Simulation summary

When the gas-phase formation of Ru(HCOO)Cl(CO)₃ and HCl from RuCl₂(CO)₃ and HCOOH by protonolysis is calculated with ωB97X-D3(BJ), the Ru–O internuclear separation for the new bond in the first-listed product is 2.13 Å, the Mayer bond index for the Ru-O bond formed in the first product is 0.94, the Hirshfeld charge of Ru in the first product is 0.41 e, the length of the newly formed H–Cl bond in the second product is 1.28 Å and the Mayer bond order between the newly bonded H and Cl atoms in the second product is 0.99.